Computed values

At the optB88-vdW//r2SCAN+rVV10 level, the reaction O-H* + Hf(OtBu)4 → O-Hf(OtBu)3* + tBuOH (Hf(OtBu)4 = tetrakis(tert-butoxo)hafnium) at a full inhibitor layer of acetylacetone (enol) (bound by Hacac + OH* → C5H7O2* + H2O; 3.3 per nm²), less one molecule per cell, on a-HfO$_{2}$ slab with 6.7 surface OH per nm² (1.19 nm² cell) (remark: not checked against measurements; a surface atom is drawn up, over an unknown barrier; an unconfirmed saddle; one patch of a glass that a learned potential made) shows an E$_{TS}$ relative to the separated reactants of 0.57 eV and an increase in TS energy caused by the inhibitor, relative to the uninhibited surface, each at its best site of 2.62 eV. According to rev-vdW-DF2//r2SCAN+rVV10, the reaction [C4H10O3P]H* + MoO2Cl2 → [C4H10O3P]MoO2Cl* + HCl at a full inhibitor layer of butylphosphonic acid (bound by BuPO3H2 + OH* → PC4H10O3* + H2O; 4.5 per nm²) on hydroxylated m-ZrO$_{2}$($\bar{1}$11) with 4.5 bridging OH/nm² (1.33 nm² cell) (remark: not checked against measurements; an unconfirmed saddle; the reference layer relaxed to a lower form) has an E$_{TS}$ relative to the separated reactants of 0.49 eV and a transition-state energy relative to the adsorbed state of 0.94 eV. According to rev-vdW-DF2//r2SCAN+rVV10, the reaction HfCp(NMe2)3 → C11H22HfN3* + H* (by C-H scission; HfCp(NMe2)3 = (cyclopentadienyl)tris(dimethylamido)hafnium) at a full inhibitor layer of butylamine (bound by BuNH2 → C4H10N* + ½ H2; 2.5 per nm²), less one molecule per cell, on bare Ru(0001) (1.57 nm² cell) (remark: not checked against measurements; an unconfirmed saddle) has an E$_{TS}$ relative to the separated reactants of -0.96 eV, a transition-state energy relative to the adsorbed state of 0.74 eV and an increase in TS energy caused by the inhibitor, relative to the uninhibited surface, each at its best site of 1.38 eV. According to ωB97M-V//r2SCAN+rVV10, the reaction phenol → OPh* + H* (by O-H scission, opening one of the surface's Si-O bonds) on a-SiO$_{2}$ slab with 4.1 surface OH per nm² (1.45 nm² cell) (remark: r2SCAN+rVV10 missed its lab check on barriers; a lower path may exist; one patch of a glass that a learned potential made; the slab has a lower form) has an E$_{TS}$ relative to the separated reactants of 0.54 eV.